r2SCAN gives In₂Sc₃Te₆ in C2/m, no. 12 a modulus of rigidity of 22 GPa and a modulus of elasticity in tension of 54 GPa.
r2SCAN gives olivine-type magnesium thioaluminate a modulus of rigidity of 39 GPa and a modulus of elasticity in tension of 98 GPa.
r2SCAN gives RuHf₆Sb₂ in P-62m, no. 189 a modulus of rigidity of 66 GPa and a modulus of elasticity in tension of 171 GPa.
r2SCAN gives Ni₃Li₅N₃ in P-62m, no. 189 a modulus of rigidity of 51 GPa and a modulus of elasticity in tension of 127 GPa.
r²SCAN+U predicts that CuNb₂O₆ (copper niobate) in Pbcn, no. 60 has a modulus of rigidity of 68 GPa and a modulus of elasticity in tension of 175 GPa.
r²SCAN+U+rVV10 predicts that CoSeO3·H2O in P21/c has a modulus of rigidity of 24 GPa and a modulus of elasticity in tension of 58 GPa.
r2SCAN gives Li2IrF6 in P-31m a modulus of rigidity of 37 GPa and a modulus of elasticity in tension of 95 GPa.
r2SCAN gives AlGa₂Fe₆ in C2/m, no. 12 a modulus of rigidity of 65 GPa and a modulus of elasticity in tension of 170 GPa.
r²SCAN+rVV10 predicts that AsSe₂ in C2, no. 5 has a modulus of rigidity of 9 GPa and a modulus of elasticity in tension of 24 GPa.
r2SCAN gives CuFe₅Hf₆ in Immm, no. 71 a modulus of rigidity of 74 GPa and a modulus of elasticity in tension of 191 GPa.
r2SCAN predicts that ScIn(BO3)2 in R-3 has a modulus of rigidity of 82 GPa and a modulus of elasticity in tension of 214 GPa.
r2SCAN gives Fe₄ScSi₂ in Pnnm, no. 58 a modulus of rigidity of 81 GPa and a modulus of elasticity in tension of 204 GPa.